Ga-V co-doped m-ZrO2 (P21/c), 3.12 cat% Ga and 3.12 cat% V (fully relaxed, single Zr30GaVO64 SQS) was studied in r2SCAN+rVV10, where its mean Born dynamical charge of Ga equals 3.70 e, its mean Born dynamical charge of Zr equals 5.32 e, its mean Born dynamical charge of V equals 5.51 e and its mean Born dynamical charge of O equals -2.64 e.